DFT results

With HSE06-D3(BJ)//r²SCAN+rVV10 with a ωB97M-V cluster correction, we obtain for the reaction O-SiI3* + H → O-SiI2* + HI (ligand's removal by a hydrogen atom; following O-H* + SiI4 → O-SiI3* + HI; the grafted Si is bonded to one O of the surface) on OH-terminated α-cristobalite SiO₂(101) with 4.9 OH nm⁻² as single silanols (simulation cell of area 1.63 nm²) (remark: not checked against measurements; no saddle was found) an overall activation energy (maximum energy increase from any state to any later state, including desorption) of 0.42 eV. With r²SCAN+rVV10 on rescaled rev-vdW-DF2 geometries, we obtain for sulfur ingress at the (111) face of aluminum (from the most stable adsorbed state of S to its most stable absorbed state at depth ≤ 2.15 Å, at 2.0 atoms/nm²) (remark: not checked against measurements) an overall electronic energy barrier (w/o ZPVE) of 2.75 eV. With BEEF-vdW on rescaled rev-vdW-DF2 geometries, we obtain for oxygen ingress at the Al/Ni-terminated (110) face of NiAl (θ_O = 10.0 nm⁻² (7 atoms/cell), least-bound adatom, IS: lowest on-surface minimum, FS: lowest subsurface minimum at depth ≤ 2.15 Å, rest of the adlayer still adsorbed) (remark: not checked against measurements; the saddle leads to a state with another adatom moved) an overall electronic energy barrier (w/o ZPVE) of 1.60 eV. Calculations on the etch step *ReCl2 + *Cl → ReCl3(g) (the Re is an adatom, and takes Cl from the terrace) on Re(0001) at a terrace loading of 5.7 Cl/nm² (cell area 1.05 nm²) with rev-vdW-DF2//r²SCAN+rVV10 (remark: not checked against measurements; the open-shell product is less sure) yield an overall energy barrier, desorption included (largest energy rise from any state to any later state) of 5.50 eV. With rev-vdW-DF2, we obtain for outward diffusion of H at the Ru/Si-terminated CsCl-type RuSi(110) surface (1.4 H atoms/nm², from its most stable site up to 2.15 Å deep to that on the surface) (remark: not checked against measurements) an overall electronic energy barrier (w/o ZPVE) of 0.07 eV, a shift in activation energy due to zero-point vibrations of -0.04 eV and a pre-exponential factor k_0 of the rate coefficient at 300 °C of 1e+13 s⁻¹. With r²SCAN+rVV10, we obtain for the reaction Mg(C5H5)2(g) + H* → MgC5H5* + C5H6(g) (exchange with a surface group; the molecule's C atom bonds to the surface group's H atom, and the rest of the molecule stays on the surface) at a surface Ga atom on H/Al₀.₂₅Ga₀.₇₅N(0001) (0.75 ML H coverage, 1.04 nm² surface cell) (remark: not checked against measurements; a higher saddle may lie on the way; a lower path may exist; one random arrangement of the alloy; other bonds change too) an overall activation energy, largest rise from any state to a later one, with desorption included of 1.77 eV. With rev-vdW-DF2//r²SCAN+rVV10, we obtain for the etch step (*N)2(*NH)Si(OH) + HF(g) + H2O(g) → (*N)2SiF(OH)···*NH2 + H2O(g) (HF adding across the Si-N back bond (to *NH), with H2O as the proton's relay) on β-Si₃N₄(0001) with a mixed termination of 6.0 NH₂ nm⁻² and 6.0 NH nm⁻² (in-plane cell area of 1.50 nm²) (remark: r2SCAN+rVV10 missed its lab check on barriers; a better way to the gas may need less) an overall activation energy (maximum energy rise from any state to any later state, desorption included) of 1.88 eV. With BEEF-vdW on rescaled rev-vdW-DF2 geometries, we obtain for outward O diffusion at W(110) (1.8 O atoms/nm², from its most stable site 2.15 to 4.3 Å deep to that on the surface) an overall electronic energy barrier (w/o ZPVE) of 0.57 eV. Calculations on outward H diffusion at Pd(111) (1.7 at./nm² of H, subsurface-to-surface migration between the most stable sites, starting depth up to 2.15 Å) with BEEF-vdW on rescaled rev-vdW-DF2 geometries yield an overall electronic energy barrier (w/o ZPVE) of 0.00 eV. Calculations on H migration toward the Al/Ir-terminated (110) face of IrAl from just beneath it (H areal density 2.0 nm⁻², from the energetically preferred site 2.15–4.3 Å below the surface to that in the top 2.15 Å) with BEEF-vdW on rescaled rev-vdW-DF2 geometries (remark: not checked against measurements) yield an overall electronic energy barrier (w/o ZPVE) of 0.29 eV. With HSE06-D3(BJ)//r²SCAN+rVV10 with a CCSD(T) cluster correction, we obtain for the etch step (*Si)GeBr3 + H(g) → *Si• + GeHBr3(g) (H• breaking the last Ge-Si back bond, from the Ge side) on mono-H-terminated Si(111), one H per top-layer Si (cell area 1.15 nm²) (remark: this method missed its lab check on barriers; its electronic state is in doubt; semilocal DFT tends to lower or remove radicals' barriers; the saddle covers only a later part of the step) an overall energy barrier, desorption included (largest energy rise from any state to any later state) of 0.51 eV. Calculations on inward migration of B at the CoSi₂(111) surface with Si termination (from the most stable adsorbed state of B to its most stable absorbed state at depth ≤ 2.58 Å, at 2.0 atoms/nm²) with r²SCAN+rVV10 on rescaled rev-vdW-DF2 geometries (remark: not checked against measurements; the thin clean slab is slightly more stable with its upper planes slid) yield an overall electronic energy barrier (w/o ZPVE) of 1.76 eV.